[r2SCAN] Se1 Si1 (Cmc2₁), neutral vacancy on the Se sublattice (VSe): change in total cell magnetization due to one vacancy = 0.00 Bohr magnetons
[r2SCAN+rVV10] Ag1 Fe1 Mo2 O8 (P2/c), neutral vacancy on the O sublattice (VO): change in total cell magnetization due to one vacancy = 1.99 Bohr magnetons